indium gallium zinc oxide (InGaZnO4) (space group P2/m), gallium interstitial (Ga_i), Ga and Zn ordered in rows, charge +2, spin 1/2, about Cs symmetry, nucleus: Ga with 5 O at 1.86 to 2.03 Å, 4.85 Å from the atom with the most spin / DD-PBE0 on HSE06 geometries (remark: this charge is never the stable one; the isotropic part lacks core polarization) / ⁶⁹Ga isotropic hyperfine coupling: 44.3 MHz / ⁶⁹Ga anisotropic hyperfine parameter b (A∥ = a + 2b): 1.07 MHz
dried non-crystalline SiO2 with strained, surface-exposed Si and free OH at an areal density of 1.4 nm⁻², O atom (in CO2; bonded to C, and to Si of the surface) of reacted CO2 (inserted into a surface Si-O bond), coverage 0.69 per nm² / r2SCAN ΔSCF on r2SCAN+rVV10 geometries (remark: not checked against measurements; one small patch, and a learned potential made the glass; the surface is metastable, as it has a lower form; other products may be lower) / chemical shift ΔE_b of the oxygen 1s binding energy relative to oxygen bonded to carbon in CO2 vapour: -2.44 eV / O 1s initial-state shift vs. C-bound O in CO2(g): -0.78 eV / O 1s final-state shift (screening part only) vs. C-bonded O in CO2(g): -1.66 eV